First-principles data

Formula	Symmetry	System	Functional	E_f [eV]
BaAgAuSnSe4	C2	neutral Ag interstitial, 32-atom cell, from the pure elements	DFT (PBEsol)	1.09